crystal  theory  remark  log10(k1/s⁻¹), forward step, T = 200 °C  log10(k1/s⁻¹), forward step, T = 300 °C  log10(k1/s⁻¹), forward step, T = 400 °C  300 °C reverse rate constant per site at unit coverages, log10(k/s⁻¹)  log10 of the probability of reaction per surface impingement from the gas at 300 °C
the reaction cyclo[C(CH2CH3)CH2CH2CH2CH2CH]* → cyclo[C(CH2CH3)CH2CH2CH2CHCH]* + H* on Ru(10-15)  harmonic transition-state theory on r2SCAN+rVV10//rev-vdW-DF2  the same calculation in rev-vdW-DF2 missed its lab check on barriers  13.0  13.1  13.1  6.0  0.0
the reaction Si2H6* → 2 SiH3* on Mo(111)  harmonic transition-state theory on r2SCAN+rVV10//rev-vdW-DF2  the same calculation in rev-vdW-DF2 missed its lab check on barriers; it probably has a faster way to split  12.8  12.7  12.7  -19.1  0.0